Computed values

arsenopyrite iron sulfarsenide by PBEsol → G$_{Hill}$ 130.3 GPa, isotropic Young's modulus in the Voigt–Reuss–Hill (VRH) scheme 309.4 GPa, Hill-averaged Poisson ratio 0.187, polycrystalline longitudinal sound velocity 7.223 km/s, transverse wave speed c$_{T}$ in a polycrystalline solid 4.480 km/s
Ge3 In2 S6 (R3m), constrained to the Ge$_{3}$Bi$_{2}$S$_{6}$ lattice by rVV10 → lowest optical phonon frequency at Γ (imaginary shown as negative) 21.51 cm^-1
Au1 Ge2 La1 Pd1 (I$\bar{4}$m2) by HSE06 → computed E$_{g}$ 0.00 eV
Ti3InN (Pm-3m) by HISS → computed E$_{g}$ 0.00 eV